Computed values

Task: estimate the PBEsol result for ZrO2 (Pca2₁) ((101) thin film, -1% biaxial misfit strain, collective polarization reversal with O²⁻ moving across the cation layers, via space group Pbcm) (remark: the same calculation in r2SCAN+rVV10 missed its lab check; real films switch at far lower fields).
Answer: theoretical intrinsic coercivity from the steepest slope of the polarization-reversal path, forward 13.8 MV/cm and intrinsic switching field from the maximum slope of the energy path, backward 13.9 MV/cm

Q: What does PBEsol give for Mg/Ge co-substituted wurtzite GaN with cation-site fractions of 8.33% Mg and 8.33% Ge (unstressed, one Ga40Mg4Ge4N48 SQS, uniform polarity inversion across the flat-layer hexagonal state) (remark: the same calculation in r2SCAN+rVV10 missed its lab check; real films switch at far lower fields)?
A: The theoretical intrinsic coercivity from the steepest slope of the polarization-reversal path, forward is 39.1 MV/cm and the intrinsic switching field from the maximum slope of the energy path, backward is 38.9 MV/cm.